First-principles data

* FeCo₄(001) (space group C2/m, no. 12), film thickness 10.5 Å: DFT-PBEsol surface energy 2.92 J/m2
* Ti₂Al₂CN(010) (space group Imm2, no. 44), film thickness 8.3 Å: DFT-PBE (remark: doubtful: it includes the strain energy of another functional's geometry) surface energy 1.11 J/m2
* LaNbO₄(001) (space group I4₁/a, no. 88), film thickness 8.6 Å: SevenNet-0 (machine-learned potential) surface energy 0.63 J/m2
* WGeSi(010) (space group Cmcm, no. 63), film thickness 12.1 Å: PW91 (remark: doubtful: it includes the strain energy of another functional's geometry) surface energy 1.75 J/m2
* perovskite NaMgF₃(100) (space group Pnma, no. 62), film thickness 5.5 Å: DFT (r2SCAN) (remark: doubtful: it includes the strain energy of another functional's geometry) surface energy 0.74 J/m2
* fcc Ni(001), film thickness 5.2 Å: EAM (force field) surface energy 1.87 J/m2; vs lab value: Ni (Fm-3m): mean surface energy = 2.28 J/m²
* Mg4ZnO5 (space group Immm), (010) surface, 4.2 Å film: DFT-PBEsol surface energy 0.96 J/m2
* Ca2Au2Pb (space group P4/mbm), (100) surface, 7.9 Å film: PBEsol+D3(BJ) (remark: doubtful: it includes the strain energy of another functional's geometry) surface energy 1.38 J/m2
* bcc Ta(110), film thickness 13.9 Å: DFT-PBEsol surface energy 2.56 J/m2; vs lab value: Ta (bcc, Im-3m): mean surface energy = 2.8 J/m²
* PtNiSi₂(110) (space group P4mm, no. 99), film thickness 9.2 Å: DFT-PBE surface energy 0.76 J/m2
* ordered Sc₀.₅Al₀.₅N(001) (space group I4₁/amd, no. 141), film thickness 6.3 Å: PET-MAD-S 1.6 (machine-learned potential) surface energy 1.68 J/m2
* TiMoN₂(10-10) (space group P-3m1, no. 164), film thickness 7.3 Å: DFT-PBE (remark: doubtful: it includes the strain energy of another functional's geometry) surface energy 2.01 J/m2
* PtVSi(10-10) (space group P6₃/mmc, no. 194), film thickness 3.6 Å: MACE-MPA-0 (machine-learned potential) surface energy 1.58 J/m2
* KO₃Br(11-20) (space group R3m, no. 160), film thickness 11.8 Å: SevenNet-0+D3(BJ) (machine-learned potential) surface energy 0.27 J/m2
* MnSb(11-20) (space group P6₃/mmc, no. 194), film thickness 4.0 Å: DFT-PBE (remark: doubtful: it includes the strain energy of another functional's geometry) surface energy 0.78 J/m2
* Ca₄Sb₂Se(11-20) (space group P-6m2, no. 187), film thickness 7.4 Å: MACE-MPA-0 (machine-learned potential) surface energy 0.55 J/m2